Calculated properties

formula, space group, case, theory, remark, result
La₂Al₂TeSe₃, No. 6, -, vdW-DF2, -, theoretical smallest direct gap 0.853 eV
Cd₄SSe₂Te, No. 38, -, M05-2X, -, theoretical smallest direct gap 3.374 eV
Rb₂InBiI₆, No. 146, external pressure of 3 GPa, DSH, -, theoretical smallest direct gap 1.769 eV
LiLuC₂O₆, No. 148, "ε_[0001] = +1.6%, uniaxial", CAM-B3LYP, -, theoretical smallest direct gap 10.49 eV
LiMgTlO3, Imm2, -, LDA (VWN), -, theoretical smallest direct gap 1.388 eV
RaAuSeF, No. 129, "-1.5% biaxial strain parallel to (110), zero out-of-plane strain", HSE06, -, "theoretical smallest direct gap 1.127 eV; energy relative to the unstrained cell 3.770 meV/atom; mean in-plane stress, positive in tension -1.784 GPa"
Ga₄AlBN₆, No. 146, "ε_[0001] = +2%, uniaxial", HSE06, -, theoretical smallest direct gap 3.859 eV
In₃AlS₆, No. 8, sheared by +3.6% between the [100] and [010] axes, r2SCAN+D3(BJ), "doubtful: the cells may differ in a second way, such as a distortion that only some of them made, so their differences needn't come from the stated change", theoretical smallest direct gap 1.365 eV